Computed values

r2SCAN+U and HSE06 run on CaNiSi2O6 (C2/c) finished: highest polar longitudinal frequency = 1128 cm-1
r2SCAN and HSE06 run on CuGaMnS3 (Cm) finished: highest polar longitudinal frequency = 398 cm-1